We ran r2SCAN+rVV10 on the (10-11) face of HgPt2 (space group P-3m1, No. 164) and found that its electron work function is 4.75 eV. We ran r2SCAN meta-GGA on the (111) face of Ga2ZnIr (space group P4_2/mnm, No. 136) and found that its electron work function is 4.22 eV.